First-principles data

We ran r²SCAN molecular dynamics on the C PKA in SiC in F-43m, no. 216 (one simulation of a primary knock-on atom with 4 bonds to silicon, 0 K cell of 184 atoms, launched with 20.6 eV roughly 3° off [111] and 68° from head-on toward a bonded neighbor, launch line passing 1.6 Å from the silicon atom 3.2 Å ahead) and found that its potential energy over the perfect crystal's (at 2.47 fs) is 1.63 eV, its potential energy over the perfect crystal's (at 3.72 fs) is 3.00 eV, its potential energy over the perfect crystal's (at 5 fs) is 4.49 eV, its potential energy over the perfect crystal's (at 7.71 fs) is 7.94 eV, its potential energy over the perfect crystal's (at 10.72 fs) is 11.98 eV and its potential energy over the perfect crystal's (at 16.45 fs) is 15.22 eV.